Computed values

* clinopyroxene ZnSiO3 in C2/c: r²SCAN phononic thermal conductivity κph parallel to the crystallographic a axis at 300 K from the BTE at the r2SCAN level 2.27 W/(m·K), κph(300 K) parallel to b from the Peierls–Boltzmann equation at the r²SCAN level 2.07 W/(m·K), κph ∥ c (300 K, BTE, r2SCAN) 5.01 W/(m·K), phonon mean free path at which the normalized cumulative κL reaches 0.5 (BTE with r2SCAN, T = 300 K) 7.6 nm, κL (avg., isotopically pure, 300 K, r2SCAN-BTE) 3.36 W/(m·K), four-phonon scattering rate of heat-carrying phonons normalized to their total rate at 300 K (Boltzmann equation, r2SCAN functional) 16.7 %